Simulation summary

InGa2N3 (Cmc21) by DD-RSH-CAM → bandgap calculated with the DD-RSH-CAM functional 2.48 eV
Be2 Lu2 O7 Si1 (P4̄2₁m, no. 113) by DD-RSH-CAM → bandgap calculated with the DD-RSH-CAM functional 8.53 eV
double perovskite NaBa₂ReO₆ by DD-RSH-CAM → bandgap calculated with the DD-RSH-CAM functional 4.47 eV
Br4 Na2 Zn1 (Pnma, no. 62) by DD-RSH-CAM → bandgap calculated with the DD-RSH-CAM functional 7.16 eV
Bi2SnTe4 (R-3m) by DD-RSH-CAM → bandgap calculated with the DD-RSH-CAM functional 0.52 eV
Ag2 Cd1 Ge1 S4 (Pmn2₁, no. 31) by DD-RSH-CAM → bandgap calculated with the DD-RSH-CAM functional 2.38 eV [lab value: Ag2 Cd1 Ge1 S4 (orthorhombic): band gap 2.32 eV]
Ba3 O6 Sc2 (I4/mmm, no. 139) by DD-RSH-CAM → bandgap calculated with the DD-RSH-CAM functional 4.70 eV
Sr₃V₂O₈ (strontium orthovanadate) (R3̄m, no. 166) by DD-RSH-CAM → bandgap calculated with the DD-RSH-CAM functional 7.12 eV [lab value: optical gap 3.85 eV (rhombohedral, fundamental absorption boundary, optical absorption)]
B1 Cu2 In1 Se4 (I4̄, no. 82) by DD-RSH-CAM → bandgap calculated with the DD-RSH-CAM functional 2.35 eV
dolomite-type CaSn(BO₃)₂ by DD-RSH-CAM → bandgap calculated with the DD-RSH-CAM functional 8.03 eV
8H-SiC (P63mc) by DD-RSH-CAM → bandgap calculated with the DD-RSH-CAM functional 2.88 eV [lab value: band gap 2.86 eV (8H, indirect, exciton gap)]
Ba5Nb3O12F (P63/m) by DD-RSH-CAM → bandgap calculated with the DD-RSH-CAM functional 7.93 eV